Simulation summary

| Formula | Symmetry | Functional | Result |
|---|---|---|---|
| Ce3NaGeS7 | P6_3, no. 173 | r²SCAN | electron m* (∥ c) 11 m_e |
| Cr3Al2CoS8 | R3m, no. 160 | r²SCAN | in-plane (ab) electron effective mass 1.1 m_e; electron m* (∥ c) 9.6 m_e |
| Cs2ZnO2 | P21/c | r²SCAN | me* at 17° from [10−1] 0.38 m_e; electron effective mass me* along the b direction 0.43 m_e; me* at 14° from [101] 0.45 m_e |
| TlBa2YCu2O7 | P4/mmm | r²SCAN | in-plane (ab) electron effective mass 0.67 m_e |
| Ba2GeTe5 | Cm, no. 8 | r²SCAN+rVV10 | electron effective mass me* along the b direction 0.26 m_e; electron effective mass me* at 3° from the (001) normal 0.27 m_e; electron effective mass me* at 3° from a 0.81 m_e |
| CaTlRb2Br5 | P4/mmm, no. 123 | r²SCAN+rVV10 | in-plane (ab) electron effective mass 0.46 m_e |
| SrGe5Br12 | C2/m, no. 12 | r²SCAN+rVV10 | electron effective mass me* along the b direction 0.33 m_e; electron effective mass along a 0.33 m_e |
| C12H8N6O2S2 | P-1, no. 2 | r²SCAN+rVV10 | electron m* (∥ c) 1.3 m_e |
| HoDy2Li3Se6 | C2/m, no. 12 | r²SCAN | electron effective mass me* along the b direction 0.40 m_e; electron effective mass along a 0.41 m_e; conduction-band effective mass normal to the (001) plane 0.54 m_e |
| Li2P2S6 | C2/m, no. 12 | r²SCAN | electron effective mass me* along the b direction 1.2 m_e; CB effective mass me* at 16° from the a* direction 1.3 m_e; electron effective mass along a direction 16° from [001] 3.3 m_e |
| RaZrAs2O8 | C2/m, no. 12 | r²SCAN | electron effective mass me* along the b direction 0.63 m_e; electron effective mass along a 1.1 m_e; conduction-band effective mass normal to the (001) plane 50 m_e |
| Mn5Ba5O14 | Ama2, no. 40 | r²SCAN+U | electron m* (∥ c) 16 m_e; electron effective mass me* along the b direction 22 m_e; electron effective mass along a 42 m_e |
| EuH4P2O8 | P1, no. 1 | r²SCAN+rVV10 | me* at 16° from [10−1] 0.49 m_e; me* at 7° from [1−11] 0.50 m_e; me* at 19° from [111] 0.53 m_e |
| Mg2Ba2As2O | C2/m, no. 12 | r²SCAN | electron effective mass me* along the b direction 0.23 m_e; me* at 25° from [101] 0.58 m_e; me* at 5° from [10−1] 0.67 m_e |
| Tl2BaTe2 | R-3m | r²SCAN+rVV10 | in-plane (ab) electron effective mass 0.32 m_e; electron m* (∥ c) 0.95 m_e |
| Pb2K5F13 | C2/m, no. 12 | r²SCAN | electron effective mass me* at 15° from the (001) normal 1.0 m_e; electron effective mass me* along the b direction 1.2 m_e; electron effective mass me* at 15° from a 1.4 m_e |
| BaLiKBr4 | P2_1/m, no. 11 | r²SCAN+rVV10 | electron effective mass me* along the b direction 0.46 m_e; electron effective mass along a direction 2° from [001] 0.48 m_e; CB effective mass me* at 2° from the a* direction 0.64 m_e |
| Sr2CdRhO6 | P21/c | r²SCAN | electron effective mass me* at 10° from a 3.0 m_e; electron effective mass me* at 10° from the (001) normal 7.5 m_e |
| NpYTl2Cl8 | P2/m, no. 10 | r²SCAN+rVV10 | me* at 13° from [101] 16 m_e; CB effective mass me* at 25° from the a* direction 27 m_e |
| PdZnCuF6 | P-31c, no. 163 | r²SCAN | in-plane (ab) electron effective mass 6.9 m_e; electron m* (∥ c) 5.8 m_e |
| Sc3CrS6 | R-3 | r²SCAN | in-plane (ab) electron effective mass 1.2 m_e; electron m* (∥ c) 1.5 m_e |
| C6H7Cl2N | P-1, no. 2 | r²SCAN+rVV10 | electron effective mass me* at 14° from a 3.2 m_e; me* at 24° from [10−1] 5.7 m_e; conduction-band effective mass 10° off the ac-plane normal 20 m_e |
| CaGeIrO5 | C2/c, no. 15 | r²SCAN | electron m* (∥ c) 0.17 m_e; electron effective mass me* along the b direction 9.6 m_e; me* (⊥ bc) 13 m_e |
| LiCuPu2O2Se2 | P-4m2 | r²SCAN | in-plane (ab) electron effective mass 2.8 m_e |